Computed values

## amorphous indium gallium oxide with an atomic In:Ga ratio of 3:1, Ga atom (bonded to 5 O; 2.88 Å from the defect) at interstitial H (charge -1; as H on metal; nearest metals Ga at 1.7 Å, In at 2.3 Å, Ga at 2.9 Å, Ga at 3.2 Å and In at 3.3 Å)
r2SCAN results
remark: not checked against measurements; a learned potential made the glass; usually not the lowest form at this charge; without the cell's charged background, about 0.2 eV higher per unit of positive charge; with the core hole its sign may differ
initial-state Ga 1s binding-energy shift (relative to its element's mean in the defect-free film): 0.12 eV
initial-state Ga 1s binding-energy shift (relative to the same atom without the defect): 0.05 eV

## CH3CH(CH3)CH3 adsorbed on Al-terminated NiAl(100)
RPBE//rev-vdW-DF2 results
remark: the same calculation in rev-vdW-DF2 missed its lab check
adsorption energy (negative if bound): 0.17 eV
formation energy (against CH4(g) and H2(g)): 2.54 eV

## 4H-SiC(112̄0), clean before adsorbing 29.8 O nm⁻², reaction 1/2 O2(g) → O(surface), surface area of 1.07 nm² per cell
r2SCAN+rVV10 results
remark: this method missed its lab check on metals; a rebuilt layer, which a real surface needn't reach
mean reaction energy (from zero up to this coverage): -3.50 eV
mean reaction energy (from 22.4 per nm² up to this coverage): -3.09 eV

## Cu(110) slab with a single Nb-for-Cu substitution at 1.2 Å depth
rev-vdW-DF2 results
remark: this method missed its lab check on pure metals
substitution energy (Nb taken from solid Nb, Cu returned to solid Cu): 1.09 eV
segregation energy (from the like site 3.7 Å deep, negative if this site is favored): -0.08 eV

## the gas-phase dissociation CoCp(PMe3) → CoCp + PMe3
B2GP-PLYP-D3(BJ)//ωB97X-D3(BJ) results
remark: not checked against measurements
bond dissociation energy at 0 K: 2.15 eV

## gaseous Si2H3, name: disilenyl radical
binary-encounter-Bethe (BEB) theory on G0W0 levels//ωB97X-D3(BJ) results
remark: not checked against measurements
electron-impact ionization rate coefficient (Maxwellian electrons, kT = 2 eV): 7.2e-16 m³/s
electron-impact ionization rate coefficient (Maxwellian electrons, kT = 3 eV): 4.5e-15 m³/s
electron-impact ionization rate coefficient (Maxwellian electrons, kT = 5 eV): 2.2e-14 m³/s
electron-impact ionization rate coefficient (Maxwellian electrons, kT = 10 eV): 9.1e-14 m³/s

## amorphous phase of In-Ga-Zn-O with 3:1:1 cation stoichiometry, In atom (bonded to 5 O; to 6 O without the defect; 2.58 Å from the defect) at an O vacancy (charge 0; the missing O was bonded to 4 In; nearest metals In at 1.9 Å, In at 2.3 Å, In at 2.6 Å, In at 2.6 Å and In at 2.8 Å)
r2SCAN results
remark: not checked against measurements; a learned potential made the glass; it may ionize in a larger cell; with the core hole its sign may differ
initial-state In 1s binding-energy shift (relative to its element's mean in the defect-free film): 0.16 eV
initial-state In 1s binding-energy shift (relative to the same atom without the defect): 0.04 eV

## m-O₂Zr, Sr_Zr–C_O, charge +1, spin 1/2, on the O site with 3 Zr at a mean 2.09 Å, about C1 symmetry, nucleus: O with 1 C at 1.44 Å and 4 Zr at 2.24 to 2.71 Å, 1.44 Å from the atom with the most spin
r2SCAN on HSE06 geometries results
remark: this charge is never the stable one
quadrupole coupling eQVzz/h of ¹⁷O: -6.48 MHz
net spin on the atom (in its Voronoi cell): 0.060 electrons

## gaseous SiCl3(NHtBu), name: (tert-butylamino)trichlorosilane
binary-encounter-Bethe (BEB) theory on G0W0 levels//ωB97X-D3(BJ) results
remark: not checked against measurements
total electron-impact ionization cross section at 70 eV: 26.5 Å²
total electron-impact ionization cross section at 100 eV: 25.5 Å²
total electron-impact ionization cross section at 200 eV: 19.9 Å²
total electron-impact ionization cross section at 500 eV: 11.5 Å²
total electron-impact ionization cross section at 1000 eV: 6.92 Å²

## F-for-O substitution in amorphous Ga-Zn oxide with 2 Ga to every 1 Zn, for EF at the conduction band minimum and ½F₂ and ½O₂ reservoirs, at the oxygen site formerly bound to gallium at 1.89, 1.93 and 1.96 Å
r2SCAN results
remark: a learned potential made the glass; not checked against measurements; one site in one model; includes a lasting rearrangement of the glass
formation energy (charge +1): -0.89 eV

## wurtzite GaN (P63mc), Ru on Ga's site, charge +2, spin 1/2, about Cs symmetry, nucleus: Ga with 4 N at 1.93 to 2.03 Å, 3.26 Å from the atom with the most spin
r2SCAN on HSE06 geometries results
quadrupole coupling eQVzz/h of ⁶⁹Ga: 28.1 MHz
net spin on the atom (in its Voronoi cell): 0.009 electrons

## monoclinic HfO₂ (P2₁/c, monoclinic), Ti_Hf–Si_Hf, charge -1, spin 1/2, about C1 symmetry, nucleus: Si with 4 O at 1.65 to 1.73 Å and 1 Ti at 2.83 Å, part of the defect, 2.83 Å from the atom with the most spin
HSE06 results
net spin on the atom (in its Voronoi cell): 0.001 electrons
net s spin on the atom (in its PAW sphere): 0.001 electrons